First-principles data

orthorhombic Sn₄CuMnSc₂ (space group Amm2) by LDA -> magnetic moment 0.2 μB per atom
trigonal ordered In₀.₇₅Ga₀.₂₅Se (space group P3m1), -0.8% axial strain in the [112̄0] direction by rev-vdW-DF2 -> volume 28 Å³ per atom
monoclinic Zr₂HfCo₆Si₆ (space group C2/m) by r²SCAN -> lattice constant a 10.27 Å, lattice constant b 3.712 Å, lattice constant c 11.13 Å, density 7.407 g/cm³, mean distance to the nearest neighbour 2.349 Å, β of the conventional cell 111.2 °
trigonal ReMoTiS₆ (space group P3m1), at a pressure of 1 GPa by rVV10 -> magnetic moment 0.1 μB per atom
tetragonal ZnPt₃V₂ (space group P4/mmm) by PBEsol -> formation energy -0.6 eV per atom
rhombohedral PdNa₂Br₆ (space group R3̄) by r2SCAN+D3(BJ) -> calculated smallest direct gap 1.391 eV
Rb2NbBr6 (space group C2/m) by PBEsol -> density of states within about 0.2 eV of the Fermi level 0.982 states/eV per atom
tetragonal Pt₂YGe₂ (space group P4/nmm) by PBEsol -> lattice constant a 4.219 Å, lattice constant c 10.18 Å, density 11.44 g/cm³, mean distance to the nearest neighbour 2.602 Å, shortest distance from Y to its first shell of neighbours 3.201 Å, longest distance from Y to its first shell of neighbours 3.322 Å
tetragonal PdSr₃Na (space group I4mm) by HSE06 (remark: without LO-TO splitting) -> highest zone-center phonon 138 cm⁻¹
trigonal Cd₃Hg₃SSe₅ (space group P3m1) by PET-OMat-S (machine-learned potential) -> shear modulus (Hill average) 14.96 GPa, Young's modulus (Hill average) 40.31 GPa, elastic constant C11 65.28 GPa, elastic constant C12 36.99 GPa, elastic constant C13 29.99 GPa, elastic constant C33 72.32 GPa
monoclinic MoHfTi₂C₄ (space group C2/m), (001) in-plane biaxial strain of +1.5% by r2SCAN+D3(BJ)-ATM+SOC -> density of states within about 0.2 eV of the Fermi level 0.325 states/eV per atom
tetragonal ordered Hf₀.₅Ti₀.₅Zr₂Si₂ (space group P4/m), (001) plane strained biaxially by +2%, remaining dimensions unchanged by r²SCAN -> density of states within about 0.2 eV of the Fermi level 0.834 states/eV per atom, energy relative to the unstrained cell 15.05 meV/atom, mean in-plane stress, positive in tension 6.397 GPa